DFT results

r²SCAN gives Sc2HfAl6 [P6/mmm, hexagonal] a plasma energy ħω_p of 4.38 eV, a root-mean-square Fermi velocity of 6.54 ×10⁵ m/s, an electrical resistivity times electron MFP of 17.3 ×10⁻¹⁶ Ω m², a lowest Drude plasma frequency of 3.01 eV, a largest principal plasma frequency of 6.27 eV and a ρλ along the most favorable axis of 8.88 ×10⁻¹⁶ Ω m².
r²SCAN gives UAsP [P4/nmm, tetragonal] a plasma energy ħω_p of 1.43 eV, a root-mean-square Fermi velocity of 2.07 ×10⁵ m/s, an electrical resistivity times electron MFP of 66.2 ×10⁻¹⁶ Ω m², a lowest Drude plasma frequency of 0.50 eV, a largest principal plasma frequency of 1.71 eV and a ρλ along the most favorable axis of 47.1 ×10⁻¹⁶ Ω m².
r²SCAN predicts that Sr3Ga4 [Cmcm, orthorhombic] has a plasma energy ħω_p of 2.81 eV, a root-mean-square Fermi velocity of 3.94 ×10⁵ m/s, an electrical resistivity times electron MFP of 25.6 ×10⁻¹⁶ Ω m², a lowest Drude plasma frequency of 1.60 eV, a largest principal plasma frequency of 3.80 eV and a ρλ along the most favorable axis of 15.2 ×10⁻¹⁶ Ω m².
r2SCAN+rVV10 predicts that Y8Si3PTe4 [R-3m] has a plasma energy ħω_p of 2.73 eV, a root-mean-square Fermi velocity of 6.59 ×10⁵ m/s, an electrical resistivity times electron MFP of 44.2 ×10⁻¹⁶ Ω m², a lowest Drude plasma frequency of 2.46 eV, a largest principal plasma frequency of 2.85 eV and a ρλ along the most favorable axis of 41.0 ×10⁻¹⁶ Ω m².
r²SCAN gives Y2ScAg3 [P4/mmm] a plasma energy ħω_p of 4.78 eV, a root-mean-square Fermi velocity of 5.68 ×10⁵ m/s, an electrical resistivity times electron MFP of 12.6 ×10⁻¹⁶ Ω m², a lowest Drude plasma frequency of 4.39 eV, a largest principal plasma frequency of 4.96 eV and a ρλ along the most favorable axis of 11.6 ×10⁻¹⁶ Ω m².
r²SCAN gives BaAg6In6 [Immm] a plasma energy ħω_p of 4.65 eV, a root-mean-square Fermi velocity of 7.72 ×10⁵ m/s, an electrical resistivity times electron MFP of 18.9 ×10⁻¹⁶ Ω m², a lowest Drude plasma frequency of 4.23 eV, a largest principal plasma frequency of 5.34 eV and a ρλ along the most favorable axis of 15.0 ×10⁻¹⁶ Ω m².
r2SCAN+rVV10 predicts that Sr4Bi3 [I-43d, cubic] has a plasma energy ħω_p of 1.76 eV, a root-mean-square Fermi velocity of 2.28 ×10⁵ m/s and an electrical resistivity times electron MFP of 40.8 ×10⁻¹⁶ Ω m².
r²SCAN gives Nb2ZnIn [P4/mmm, tetragonal] a plasma energy ħω_p of 5.12 eV, a root-mean-square Fermi velocity of 6.99 ×10⁵ m/s, an electrical resistivity times electron MFP of 14.0 ×10⁻¹⁶ Ω m², a lowest Drude plasma frequency of 3.80 eV, a largest principal plasma frequency of 5.66 eV and a ρλ along the most favorable axis of 12.0 ×10⁻¹⁶ Ω m².
r²SCAN gives Ca2AuGa [Amm2] a plasma energy ħω_p of 4.50 eV, a root-mean-square Fermi velocity of 4.85 ×10⁵ m/s, an electrical resistivity times electron MFP of 13.3 ×10⁻¹⁶ Ω m², a lowest Drude plasma frequency of 3.26 eV, a largest principal plasma frequency of 5.35 eV and a ρλ along the most favorable axis of 9.95 ×10⁻¹⁶ Ω m².
r²SCAN gives Ce2ThSi6 [P6/mmm] a plasma energy ħω_p of 3.24 eV, a root-mean-square Fermi velocity of 3.65 ×10⁵ m/s, an electrical resistivity times electron MFP of 19.1 ×10⁻¹⁶ Ω m², a lowest Drude plasma frequency of 2.51 eV, a largest principal plasma frequency of 3.54 eV and a ρλ along the most favorable axis of 16.3 ×10⁻¹⁶ Ω m².
r2SCAN+rVV10 gives Sb16Te3 [R-3m] a plasma energy ħω_p of 1.45 eV, a root-mean-square Fermi velocity of 5.76 ×10⁵ m/s, an electrical resistivity times electron MFP of 148 ×10⁻¹⁶ Ω m², a lowest Drude plasma frequency of 1.11 eV, a largest principal plasma frequency of 1.59 eV and a ρλ along the most favorable axis of 125 ×10⁻¹⁶ Ω m².
r²SCAN gives Ag2RhF6 [P4_2/mnm, tetragonal] a plasma energy ħω_p of 0.76 eV, a root-mean-square Fermi velocity of 0.64 ×10⁵ m/s, an electrical resistivity times electron MFP of 63.7 ×10⁻¹⁶ Ω m², a lowest Drude plasma frequency of 0.56 eV, a largest principal plasma frequency of 0.84 eV and a ρλ along the most favorable axis of 50.5 ×10⁻¹⁶ Ω m².